| crystal | space group | case | method | a-axis length [Å] | average distance from the dopant site to its nearest neighbor [Å] |
|---|---|---|---|---|---|
| tetragonal VMoO5 | P4/n | indium-for-vanadium substitution, sublattice concentration 1/4 | r²SCAN+rVV10 | 6.734 | 2.101 |